Calculated properties

1. Ca4CdO5 (R-3m, rhombohedral), temperature: 300: Boltzmann equation in PET-MAD, on a structure that the potential relaxed and DFT didn't direction-averaged lattice thermal conductivity at room temperature from the phonon BTE with a machine-learning interatomic potential 7.71 W/(m K), κph at room temperature along the most thermally conductive direction, from the BTE using a machine learning potential (MLP) 9.53 W/(m K), κL along the lowest-κ direction at room temperature (MLIP, BTE) 4.08 W/(m K), lattice thermal conductivity anisotropy ratio κ_max/κ_min at room temperature (BTE, machine-learned potential) 2.33, direction-averaged LTC in the isotopically pure limit at room temperature (MLP-based phonon BTE) 7.89 W/(m K), average phonon broadening relative to mode frequency at room temperature from the BTE with a machine-learning force field 2.20 %
2. ScAlCO (R-3m, rhombohedral): DFT (r2SCAN) theoretical density 3.58 g cm⁻³, energy relative to the most stable decomposition products 15 meV/atom, cohesive energy (E_coh) 6.43 eV atom⁻¹